Calculated properties

HSE06 gives Al6O3(PO4)4 (C2) a theoretical E$_{gap}$ of 6.94 eV. r2SCAN predicts that RbCuTeSe$_{3}$ (P2$_{1}$2$_{1}$2$_{1}$) has a V/N of 29.2 Å^3/atom.